Calculated properties

According to r²SCAN, a platinum-for-cobalt substitution in CoFe5Si2 (space group P-4m2, tetragonal) (1 in every 4 substituted) has a density of states within about 0.4 eV of the Fermi level of 0.562 states/eV per atom, a spin polarisation near the Fermi level of -29.17 %, a net spin moment of the cell of 49.11 μB and a largest spin moment on one atom of 2.777 μB. At the MGGAC level, NiSe (space group R-3m, rhombohedral) shows a density of states within about 0.4 eV of the Fermi level of 0.762 states/eV per atom. According to GGA-PBEsol, a neutral aluminum vacancy (site 7 of 8) in Al12MoTiW2 (space group Pmm2, orthorhombic) (32-atom host supercell) has a density of states within about 0.4 eV of the Fermi level of 0.339 states/eV per atom. According to vdW-DF3-opt1, a molybdenum-for-indium substitution in L12 InPt3 (space group Pm-3m, cubic) (1 in every 8 substituted) has a density of states within about 0.4 eV of the Fermi level of 0.607 states/eV per atom.